When LaAgO(100) [P4/nmm] (film 12.0 angstroms in thickness) is calculated with DFT (LDA) (remark: doubtful: it includes the strain energy of another functional's geometry), the surface energy σ is 0.6 J/m². When the (101) surface of SrNi4Sn2 [I4/mcm] (5.5 Å film) is calculated with SevenNet-l3i5 (machine-learned potential), the surface energy σ is 1.0 J/m². We ran HISS+SOC on BaHfSe3(001) [Cmcm] (film 10.4 angstroms in thickness) (remark: doubtful: it includes the strain energy of another functional's geometry) and found that its surface energy σ is 0.4 J/m². When SrAg2Te2(100) [I4/mmm] (film 6.3 angstroms in thickness) is calculated with DFT-PBEsol, the surface energy σ is 0.7 J/m². When Ti4MoN4(100) [I4/m] (film 13.2 angstroms in thickness) is calculated with HISS (remark: doubtful: it includes the strain energy of another functional's geometry), the surface energy σ is 2.6 J/m². We ran EAM (force field) on ordered TaW0.5Mo0.5(110) [P4mm] (film 4.5 angstroms in thickness) and found that its surface energy σ is 2.1 J/m². When NaAg2Cl3(100) [I4/mmm] (film 7.8 angstroms in thickness) is calculated with DFT (r2SCAN), the surface energy σ is 0.4 J/m². We ran DFT-PBEsol on FePt2(11-20) [P63/mmc] (film 8.6 angstroms in thickness) and found that its surface energy σ is 1.9 J/m². We ran TM on MgCd4Se2Te3(010) [Cm] (film 8.9 angstroms in thickness) (remark: doubtful: it includes the strain energy of another functional's geometry) and found that its surface energy σ is 0.3 J/m². When LiLa2SbO6(010) [P21/c] (film 11.5 angstroms in thickness) is calculated with DFT-PBEsol, the surface energy σ is 1.2 J/m². When MnGaSi(101) [I4/mmm] (film 8.7 angstroms in thickness) is calculated with DFT-PBEsol, the surface energy σ is 2.0 J/m². We ran hybrid DFT (HSE06) on the (001) surface of RuRh4 [I4/m] (3.8 Å film) (remark: doubtful: it includes the strain energy of another functional's geometry) and found that its surface energy σ is 2.8 J/m².